{"formula": "hexagonal MnAl3", "sg": "P6_3/mmc", "xc": "r2SCAN+rVV10, with independent particles", "extinction coefficient k of the film at 365 nm": 3.53, "optical constant n of the film at a wavelength of 365 nm": 2.53}
{"formula": "rhombohedral Hf3Al4C6", "sg": "R-3m", "xc": "r2SCAN, with independent particles", "extinction coefficient k of the film at 365 nm": 1.20, "optical constant n of the film at a wavelength of 365 nm": 2.81}
{"formula": "orthorhombic Ag2GeTeS2", "sg": "Imm2", "xc": "r2SCAN with the gap of HSE06, with independent particles", "extinction coefficient k of the film at 365 nm": 0.69, "optical constant n of the film at a wavelength of 365 nm": 2.99}
{"formula": "orthorhombic Mn2Pt5Ga", "sg": "Pbam", "xc": "r2SCAN, with independent particles", "extinction coefficient k of the film at 365 nm": 2.82, "optical constant n of the film at a wavelength of 365 nm": 2.37}